BEEF-vdW gives the titanium iron cobalt silicide TiFeCoSi (F-43m, no. 216) (on the lattice of CrFeCoSi) a DOS near E<sub>F</sub> (about ±0.2 eV) of 0.481 states/eV per atom, a mean carrier speed at the Fermi energy of 2.235 10⁵ m/s, a spin polarization around the Fermi energy of 98.76 % and a maximum site-projected spin moment of 0.588 μB.

HSE gives the zirconium carbide Zr<sub>4</sub>C<sub>5</sub> (I4/m, no. 87) (on the lattice of Ti4C5) a calculated VBM–CBM gap of 0.00 eV.

r2SCAN+SOC gives CaCuIn<sub>2</sub> intermetallic (Cmcm, no. 63) (at 0.5 GPa) a calculated VBM–CBM gap of 0.00 eV.

HSE06+D3(BJ) gives AuN2Te (P-1) a V/N of 25.6 Å3/atom.

MACE-MPA-0 (machine-learned potential) gives WRuNi2 (I4/mmm) a B<sub>0</sub> of 283 GPa.

GGA-PBEsol predicts that ClNaO<sub>2</sub> (C2/c, no. 15) (+0.5% uniaxial strain along [001]) has a V/N of 15.1 Å3/atom.

GGA-PBEsol predicts that Ga5As4P (Imm2) has an E<sub>f</sub> of -0.33 eV atom⁻¹.

RPA@r2SCAN gives WPtAu intermetallic (P4/nmm, no. 129) (remark: doubtful: it includes the strain energy of another functional's geometry) an E<sub>f</sub> of -0.11 eV atom⁻¹.